DFT results

With r2SCAN+rVV10, we obtain for a vacuum-separated ZrO$_2$ (101) slab containing 6 cation planes and constructed from the tetragonal structure (space group P42/nmc) (indexed on a 3.6 × 3.6 × 5.2 Å cell, with 2 H2O taken up on each face, doped with 2 N for O and 1 O vacancy per 45 Å² cell, dopants in the middle layers) (remark: not checked against measurements) a mean change in the bond vectors far from the dopants of 0.07 Å.
Calculations on the Li interstitial next to substitutional In (Li$_{\mathrm{i}}$–In$_{\mathrm{Ge}}$) in diamond-cubic Ge [Fd$\bar{3}$m] (at the measured lattice, charge 0, C3v symmetry) with DFT-r2SCAN yield a mean distance from Li to 3 Ge neighbours (for the defect's Li, 64-site cell, one k-point) of 2.567 Å and a net spin moment of 0 μB.
With RPBE//r2SCAN+rVV10, we obtain for the ligand transfer F* + SiI4 → I* + SiFI3, which hands I to a top La atom (originally bonded to 9 F) on LaF3(0001) (1.33 nm² cell) (remark: r2SCAN+rVV10 missed its lab check on barriers; other bonds change too) an activation barrier (from the adsorbed state) of 0.88 eV, a transition-state energy (relative to the separated reactants) of 1.26 eV, a reverse barrier (from the adsorbed products) of 1.22 eV and an overall barrier (largest rise from any state to a later one, desorption included) of 1.26 eV.
With DFT-PBEsol, we obtain for the band of the antisymmetric deformation of CH3 bonded to In (4 modes per cell) at the reacting site after the step O-H* + InMe3 → O-InMe2* + CH4 on ($\bar{1}$11) facet of monoclinic HfO$_2$ hydroxylated to 2.3 terminal and 2.3 bridging OH sites per nm² (1.3 nm² cell) (remark: not checked against measurements; another conformer than in r2SCAN+rVV10; noisy force constants; the product may have lower forms; rough, from few k-points) an infrared intensity (per cell, summed over both in-plane directions) of 2.7 km/mol.
With PBEsol with a finer k-mesh on r2SCAN+rVV10 geometries, we obtain for a short-circuited Ru(0001)/ZrO$_2$(111)/Ru(0001) capacitor with a polar Pca2_1 film (6 cation planes thick, hcp Ru strained to fit the film, abrupt single-domain model, polarization counted from cubic fluorite, with 1/2 O removed and 1/2 F added for each outermost cation at its top interface, polarized away from the top interface) (remark: not checked against measurements; includes any change in the interface's reconstruction) an energy change from the stoichiometric interface (relative to O2 and F2 at 0 K, uncorrected) of 0.03 eV per O replaced.
Calculations on an O atom (bonded to 3 In at 2.04 to 2.12 Å) in non-crystalline In-Zn oxide of metal composition In:Zn = 5:1 (defect-free, quenched sample 5) with HSE06 on r2SCAN geometries (remark: such values missed their lab check; a learned potential made the glass; the sign means little, as η is near 1) yield a quadrupole coupling C_Q of ¹⁷O of -4.97 MHz.
Calculations on the Zn interstitial (Zn$_{\mathrm{i}}$) in alpha-GaN (neutral, 1e20 defects/cm³, 300 K, relaxation-time approximation) with HSE06 (partly with r2SCAN force constants) + T-matrix and Boltzmann transport (remark: the same calculation in r2SCAN missed its lab check) yield a phonon frequency (below which 50% of the heat is carried) of 1.8 THz and a phonon mean free path (below which 50% of the heat is carried) of 1200 nm.
Calculations on SiH2(NEt2)2 adsorbed on bare β-Ga2O3(010) (coverage 0.49 per nm², intact) with HSE06-D3//r2SCAN+rVV10 (remark: not checked against measurements; partly dissociated, with a bond stretched by over 18%; the surface is metastable, as it has a lower form; at best metastable, as a reacted form is lower in r2SCAN+rVV10) yield an adsorption energy (negative if bound) of -3.05 eV.